Formula & Space group & System & Method & Remark & Result \\
\hline
Sc4Ir2Si (0001) surface & R-3m, No. 166 & slab thickness = 14.6 Å & vdW-DF-cx & doubtful: it includes the strain energy of another functional's geometry & surface energy 1.40 J m-2 \\
Mg4Pb4S7Se & C2/m, No. 12 & neutral S-site vacancy (site 4 of 4), 32-atom host supercell, chemical potentials taken from the elemental phases & LDA & doubtful: it includes the strain energy of another functional's geometry & defect formation energy 2.78 eV \\
La3SnSb2 & Immm & neutral O interstitial, 30-atom cell, from the pure elements & r2SCAN & - & defect formation energy -3.39 eV \\
Ag6Cu & Immm & - & PBEsol & - & Debye temperature derived from elastic moduli 240.3 K \\
SrCu7O12 & Im-3 & N substituting for O, 1 in 24 & PBEsol & - & substitutional energy 3.36 eV \\
VPd3 & Pm-3m, No. 221 & Lu atom occupying a Pd lattice site, 1 of 24 replaced & PBEsol & - & density of states within about 0.4 eV of the Fermi energy 1.021 states/eV per atom; spin polarisation of the electronic states near the Fermi level 72.79 %; net spin magnetization integrated over the cell 12.37 μ_B; largest single-site spin moment (m_max) 1.465 μ_B \\
Ga4AlN2P3 & R3m, No. 160 & - & LDA & - & density of states within about 0.4 eV of the Fermi energy 0.067 states/eV per atom \\
Te2Se & R3m, No. 160 & neutral Se-site vacancy, Te-rich environment, 48 atoms per supercell & PET-OMat-S+D3(BJ) (machine-learned potential) & - & defect formation energy 0.86 eV \\
YScGe4 & P2/c, No. 13 & - & vdW-DF2 & - & density of states within about 0.4 eV of the Fermi energy 0.412 states/eV per atom \\
ZrTa2NbN4 & P-6m2, No. 187 & neutral Nb-site vacancy, simulation box of 32 atoms & r2SCAN & - & average nearest-neighbor outward relaxation at the defect site 0.054 angstrom; greatest distance moved by any host atom 0.070 angstrom \\
CaMg2AsSb (11-20) surface & P3m1, No. 156 & slab thickness = 6.7 Å & HSEsol & - & ionization energy 4.85 eV \\
Eu4NiPtCu2Al8 & Cm, No. 8 & - & SevenNet-l3i5 (machine-learned potential) & - & polycrystalline shear modulus in the Voigt-Reuss-Hill approximation 24.70 GPa; Young's modulus E in the Hill approximation 65.04 GPa; maximum phonon frequency at Γ (simulation cell) 308.8 1/cm; excess enthalpy over a mechanical mixture of Amm2 Eu2PtCuAl4 and Amm2 Eu2NiCuAl4 -0.730 meV atom⁻¹; Poisson's ratio (Voigt–Reuss–Hill average) 0.317; longitudinal wave velocity of the polycrystalline aggregate 3.865 km s⁻¹ \\
Zr2Ti2CrN5 & R3m & neutral Zr vacancy (site 2 of 2), 40-atom cell & r2SCAN & - & average nearest-neighbor outward relaxation at the defect site 0.072 angstrom; greatest distance moved by any host atom 0.093 angstrom \\
Ba5Ga5Si & P-6m2, No. 187 & neutral Ga-site vacancy (4-fold site), 33-atom host supercell, chemical potentials taken from the elemental phases & HSE06 & doubtful: it includes the strain energy of another functional's geometry & defect formation energy 1.56 eV \\
CoPS (110) surface & P21/c, No. 14 & slab thickness = 11.3 Å & r²SCAN+rVV10 & - & ionization energy 4.95 eV \\
MgNi4Ga3 & R-3m, No. 166 & - & HSE06 & - & density of states within about 0.2 eV of the Fermi energy 0.281 states/eV per atom \\